Computed values

* CaCNSb (space group R3m), at the lattice parameters of CaCNAs: HSEsol calculated band gap E_g 0.57 eV
* Cd2BiAsS6 (space group P-31m), P-31m ordering, 67% unlike pairs: HSE06@PBE (remark: doubtful: the step to a band edge, which was taken from another method's bands, may not hold here) calculated band gap E_g 0.50 eV